DFT results

Task: estimate the MS0 result for Pt<sub>3</sub>Cu<sub>2</sub> (#164).
Answer: volume 13.5 Å^3/atom

Q: What does DFT (PBEsol) give for FrBiCl6 (R-3) (remark: doubtful)?
A: The static k value is 7.2.

Q: What does r2SCAN+SOC give for Y<sub>2</sub>IrSi (#38) (+2% uniaxial strain along [001])?
A: The calculated energy gap is 0.00 eV.

Task: estimate the hybrid DFT (HSE06) result for BaMg<sub>2</sub>Cu<sub>2</sub> (#139) (+1.5% uniaxial strain along [001]).
Answer: calculated energy gap 0.00 eV